Compound	Symmetry	System	Method	Remark	Result
Co2UGe2	I4/mmm	Mn dopant on a Co site, 1 in 10	DFT-PBEsol	doubtful	unit-cell edge length a 3.960 Å; cell parameter along the c axis 9.665 Å; average bond length at the dopant site (4 nearest neighbors) 2.340 Å; volumetric strain based on volume per atom 0.191 %
Nb2CSTe	P3m1	-	HSE06+D3(BJ)	-	calculated occupied-unoccupied gap 0.000 eV
RhYMg(10-10)	P-62m	18.8 Å film	DFT (r2SCAN)	-	calculated band gap 0.0 eV
Sn2O3	R-3	2D sheet, 2 layers	sX-LDA	-	calculated direct band gap 3.374 eV
CsH2N	P1	neutral Cs vacancy, 52-atom cell, from the pure elements	SCAN+rVV10	doubtful: it includes the strain energy of another functional's geometry	formation energy 2.9 eV
AgPd6Sb	P4/mmm	Cd dopant on an Ag site, 1 in 4	hybrid DFT (HSE06)	-	substitution energy E_sub -1.2 eV
Ti5PdSb2	I4/mcm	(101) surface, 11.5 Å film	SG4	-	work function Φ 3.8 eV
Rh2SrO6(11-20)	P-31m	10.4 Å film	DFT-PBEsol	-	net magnetization 0.1 μB per atom